First-principles data

LAK gives a 2D sheet of rhombohedral chromium(III) chloride (2 layers thick) a VBM depth below vacuum of 7.63 eV. rev-vdW-DF2 predicts that a 2D sheet of ZrSnS₄ (P2/m, No. 10) (3 layers thick) has a VBM depth below vacuum of 6.71 eV. PBE+D3(BJ) predicts that a sheet of LiBiCl4 (C2/m) (3 layers) has a VBM depth below vacuum of 7.45 eV. HSE06@PBE gives the MgPbS₂(0 1 0) surface (Pmmn, No. 59) (slab thickness = 17.1 Å) a VBM depth below vacuum of 4.97 eV.